First-principles data

At the r2SCAN+SOC level, Sr3Mg2As4 [#12] shows a calculated energy gap of 0.00 eV. According to DD-r2SCANH, Ba2MgS3 [#71] has a calculated energy gap of 3.59 eV. At the evGW0@PBEsol level, LaPbSbO6 [#149] (at 5 GPa) shows a calculated lowest direct bandgap of 4.170 eV. According to LDA, Na4H2O2BrCl [Pm] (-3% uniaxial strain along [010]) has a strain-induced change in total energy of 2.929 meV per atom and a uniaxial stress σ (positive in tension) of -2.171 GPa. According to r²SCAN, La2Cu2SbP [#187] (on the lattice of La2Pt2SbP) (remark: doubtful) has a ρph(300 K) in the ab plane of 141.8 uOhm cm, a 300 K lattice-scattering resistivity along c of 311.9 uOhm cm, a λep of 1.278 and an electronic MFP λe (T = 300 K) of 0.969 nm. According to GGA-PBEsol, BaIr2Sb2 [I4/mmm] has a B0 of 76 GPa. At the PET-MAD-S 1.6 (machine-learned potential) level, BaMgSe2 [#160] shows a formation enthalpy of -1.83 eV/atom. At the rigid-ion Morse (force field) level, Sr3CaO4 [Cmmm] shows a Hill shear modulus of 46.10 GPa, an E_VRH of 117.0 GPa, a Poisson's ratio (Hill) of 0.269, a polycrystalline P-wave velocity of 5.555 km s⁻¹, a transverse wave speed cT in a polycrystalline solid of 3.123 km s⁻¹ and a Debye temperature derived from elastic moduli of 409.6 K. According to HISS, BaSrTe2O6 [#148] has a me* of 1.56 m0. According to PET-MAD-S 1.6 (machine-learned potential), YTlSTe [R3m] has a Hill shear modulus of 14.70 GPa, an E_VRH of 37.89 GPa, an elastic modulus C11 of 66.11 GPa, an elastic modulus C12 of 19.51 GPa, an elastic modulus C13 of 16.12 GPa and an elastic modulus C33 of 41.27 GPa. At the HSEsol level, LaPtSn [P-6m2] (-3.6% biaxial strain in the (11-20) plane) shows a calculated energy gap of 0.00 eV. According to PET-OMAD-S (machine-learned potential), K4CdN2 [#166] has a formation enthalpy of 0.23 eV/atom. At the GGA-PBEsol level, TaV2Pd9 [#164] (remark: doubtful) shows a mixing enthalpy with respect to Pm-3m VPd3 and Pm-3m TaPd3 of -50.43 meV per atom. At the HSE level, InGa3PSb3 [#156] (on the lattice of InGa3PAs3) shows a near-Fermi-level density of states (DOS, window half-width ≈ 0.2 eV) of 0.047 states/eV per atom. According to r²SCAN, cubic Ca3PCl3 has a B0 of 44 GPa. According to GGA-PBEsol, B4P2AsSb [#160] has a Debye temperature derived from elastic moduli of 712.0 K. At the GGA-PBEsol level, Ba2Zn4AlGaIn2 [#38] shows a volume of 23.2 A^3/atom. According to optB88-vdW, NaTlCdSe2 [#12] has a me* of 0.21 m0. According to BEEF-vdW, Y2Sc2Si2N [I4/mmm] has a near-Fermi-level density of states (DOS, window half-width ≈ 0.2 eV) of 0.823 states/eV per atom. According to HSE06+D3, Au2N2C2SO [#6] (+3% biaxial strain in the (001) plane, other dimensions held) has a calculated energy gap of 3.08 eV. At the HSE06+D3(BJ) level, WVSe3Te [#156] shows a near-Fermi-level density of states (DOS, window half-width ≈ 0.4 eV) of 0.106 states/eV per atom, a DOS spin polarization near EF of -28.16 % and a highest spin magnetic moment among all atomic sites of 1.238 μ_B. At the GGA-PBEsol level, Y4CSeS2 [#10] shows a volume of 20.1 A^3/atom. At the GGA-PBEsol level, Sc2Te [P63/mmc] shows a lowest optical phonon frequency at Γ (imaginary shown as negative) of 52.75 1/cm. According to vdW-DF-cx, ZrSnSe4 [#10] has a volume of 26.5 A^3/atom.